Simulation summary

When Ba2LaIn5As6 (space group P3m1) is calculated with DFT-r2SCAN, the formation energy from the elements is -0.9 eV atom⁻¹.